calcium carbide CaC$_{6}$ (P6/mmm); DFT-r2SCAN; formation energy -0.06 eV/atom
CdZn3Mn4S8 (P1); DFT-r2SCAN; formation energy -1.02 eV/atom
RhSbSe (P2$_{1}$3); r2SCAN+rVV10; formation energy -0.65 eV/atom
Zr3Ta2O11 (C2); DFT-r2SCAN; formation energy -3.42 eV/atom
copper magnesium sulfide Cu$_{3}$MgS$_{8}$ (R$\bar{3}$); DFT-r2SCAN; formation energy -0.39 eV/atom
LaSbS$_{3}$ (P2$_{1}$/m); r2SCANh; formation energy -1.40 eV/atom
MgB$_{2}$C (Cmcm); DFT-r2SCAN; formation energy -0.08 eV/atom
ScHf2N2 (Immm); DFT-r2SCAN; formation energy -1.59 eV/atom
As2Pd2Tb (I4/mmm); DFT-r2SCAN; formation energy -0.87 eV/atom
nickel oxide NiO$_{2}$ (C2/m); r2SCAN+U+rVV10; formation energy -0.62 eV/atom
PbSn$_{2}$Ge$_{2}$Te$_{3}$SeS (R3m); r2SCAN+rVV10; formation energy -0.28 eV/atom
Ba$_{15}$SrBi$_{8}$Al$_{8}$O$_{48}$ (F$\bar{4}$3m); r2SCANh; formation energy -2.44 eV/atom
Sc-Pt-Ga compound Sc$_{3}$Pt$_{8}$Ga$_{19}$ (P6$_{3}$/mmc); DFT-r2SCAN; formation energy -0.71 eV/atom
CdCs3GaO4 (P212121); DFT-r2SCAN; formation energy -1.62 eV/atom
Tb4Ga2O9 (P21/c); DFT-r2SCAN; formation energy -3.29 eV/atom
zinc molybdenum oxide ZnMo$_{2}$O$_{4}$ (Fd$\bar{3}$m); r2SCAN+U; formation energy -1.88 eV/atom
ruthenium silicide RuSi$_{2}$ (P4/mmm); DFT-r2SCAN; formation energy -0.41 eV/atom; vs observed: RuSi2 (phase not stated): formation enthalpy -16 kcal/mol (298 K)
CdDyNi4 (F-43m); DFT-r2SCAN; formation energy -0.34 eV/atom
Ni-Cu-Zn compound NiCu$_{2}$Zn (I4/mmm); DFT-r2SCAN; formation energy -0.08 eV/atom
MgAl$_{2}$SiN$_{4}$ (Cmc2$_{1}$); DFT-r2SCAN; formation energy -1.45 eV/atom
NbMoC2 (P63/mmc); DFT-r2SCAN; formation energy -0.29 eV/atom
ordered ZnAs$_{0.5}$P$_{0.5}$ (Pca2$_{1}$); DFT-r2SCAN; formation energy -0.22 eV/atom
Zn$_{3}$(PO$_{4}$)$_{2}$ (R$\bar{3}$m); DFT-PBEsol; formation energy -1.88 eV/atom; vs observed: Zn3(PO4)2 (phase not stated): formation enthalpy -2892 kJ/mol (298 K)
sodium radium hydride NaRaH$_{3}$ (Imma); DFT-r2SCAN; formation energy -0.44 eV/atom
hafnium silicide Hf$_{3}$Si (Pm$\bar{3}$n); DFT-r2SCAN; formation energy -0.24 eV/atom
tantalum iron zinc silicide Ta$_{2}$Fe$_{4}$ZnSi (P4/mmm); r2SCAN+rVV10; formation energy -0.16 eV/atom
Tb$_{2}$Hf$_{2}$O$_{7}$ pyrochlore; DFT-r2SCAN; formation energy -3.85 eV/atom
LiLaAlSbO$_{6}$ (P312); DFT-r2SCAN; formation energy -2.69 eV/atom
nickel beryllium silicide Ni$_{2}$Be$_{3}$Si (P3m1); DFT-r2SCAN; formation energy -0.33 eV/atom
HfIr3H (P4/mmm); DFT-r2SCAN; formation energy -0.59 eV/atom
V$_{3}$Fe$_{2}$SiN (Fd$\bar{3}$m), without spin polarization; DFT-r2SCAN; formation energy -0.63 eV/atom
valentinite (Sb$_{2}$O$_{3}$); r2SCAN+rVV10; formation energy -1.45 eV/atom; vs observed: formation enthalpy -708.6 kJ/mol (valentinite, 298.15 K)